Simulation summary

CeCuFrS$_{3}$ [No. 63] by r2SCAN+rVV10 => V/N 27.0 Å³/atom
Ba4N2ClF [R-3m] by r2SCAN+rVV10 => in-plane (ab) hole effective mass 2.8 m_0, hole effective mass along the c axis 17 m_0
MnTe$_{10}$Ti$_{5}$ [No. 2] by r2SCAN+rVV10 => manganese site moment 4.15 μB
Ca$_{2}$InPt$_{4}$Sb$_{3}$ [No. 115] by r2SCAN => unscreened plasma frequency 4.71 eV, RMS Fermi velocity 6.42 ×10⁵ m/s, interconnect figure of merit ρλ 14.7 ×10⁻¹⁶ Ω m², min. plasma freq. 4.33 eV, largest principal plasma frequency 4.89 eV, best-axis ρλ 13.4 ×10⁻¹⁶ Ω m²
Cl$_{5}$K$_{2}$LiPu [No. 36] by r2SCAN+U => mean Bader atomic volume of potassium 21.7 Å3, mean Bader atomic volume of lithium 3.7 Å3, mean Bader atomic volume of plutonium 24.4 Å3, mean Bader atomic volume of chlorine 35.6 Å3
S$_{4}$Se$_{2}$V$_{2}$W [No. 156] by r2SCAN+rVV10 => heat of formation -0.89 eV per atom
BaPd$_{2}$Sr$_{4}$ [No. 46] by r2SCAN => V$_{zz}$(Ba) 4.71 ×10²¹ V/m², EFG asymmetry parameter η at the Ba site 0.06, magnitude of C$_{Q}$(Ba) 26.9 MHz, frequency of the uppermost Ba NQR line 13.4 MHz
BaGa$_{6}$Pt$_{4}$ [No. 187] by r2SCAN => Ba 5p PDOS per atom integrated over occupied states 5.9, occupied Ba 5p band center relative to the Fermi level -13.13 eV, Pt 5d PDOS per atom integrated over occupied states 9.0, occupied Pt 5d band center relative to the Fermi level -3.70 eV, Ga 4s PDOS per atom integrated over occupied states 1.2, occupied Ga 4s band center relative to the Fermi level -6.54 eV
Al$_{2}$Cl$_{8}$GaTl [No. 164] by r2SCAN+rVV10 => V/N 33.6 Å³/atom
Tl3MgIn3Br8 [R-3m] by r2SCAN+rVV10 => average Tl Bader charge 0.67 e, average Mg Bader charge 1.72 e, average In Bader charge 0.73 e, average Br Bader charge -0.74 e
RhPt6Ge [Fmmm] by r2SCAN => average Rh Bader charge 0.15 e, average Pt Bader charge -0.15 e, average Ge Bader charge 0.76 e
C8H5ClN2O6 [P-1] by r2SCAN+rVV10 => heat of formation -0.24 eV per atom